DFT results

| formula | space group | system | method | result |
|---|---|---|---|---|
| MnFePd$_{3}$Ni$_{3}$ | Pmm2 | [001] axis strained uniaxially by +1.6% | PET-OMat-S (machine-learned potential) | energy relative to the unstrained structure 1.295 meV/atom; uniaxial tensile stress (negative in compression) 1.994 GPa |
| KGe3P3 | Pmc21 | +1.2% biaxial strain in the (001) plane | PET-MAD-S 1.6+D3(BJ) (machine-learned potential) | energy relative to the unstrained structure 1.676 meV/atom; average in-plane stress (tensile positive) 0.864 GPa |
| HgGeTe2 | - | sheet, -1.2% biaxial strain in its plane | CHGNet 0.3.0 (machine-learned potential) | energy relative to the unstrained structure 0.634 meV/atom; mean in-plane stress (σ$_{xx}$ + σ$_{yy}$)/2 (negative in compression) -0.251 N/m |
| ordered WSe$_{1.5}$S$_{0.5}$ | - | free-standing 2D crystal, biaxial in-plane strain ε = +0.5% | SevenNet-0 (machine-learned potential) | energy relative to the unstrained structure 0.671 meV/atom; mean in-plane stress (σ$_{xx}$ + σ$_{yy}$)/2 (negative in compression) 0.682 N/m |